Calculated properties

Al1 P1 S2 Se1 Te1 (#1), superlattice with a 1 + 1 repeat
functional: GGA-PBEsol
hole eff. mass (directional harmonic avg.): 0.757 m_0
arithmetic mean of the Voigt and Reuss shear moduli: 12.71 GPa
Young's modulus (Voigt–Reuss–Hill average): 31.79 GPa
highest zone-center phonon frequency of the computed cell: 500.5 cm-1
Voigt-Reuss-Hill Poisson ratio ν_VRH: 0.251
polycrystalline longitudinal sound velocity: 3.272 km s⁻¹

Cs2 O2 Zn1 (#72)
functional: r2SCAN meta-GGA
remark: doubtful
hole eff. mass (directional harmonic avg.): 3.026 m_0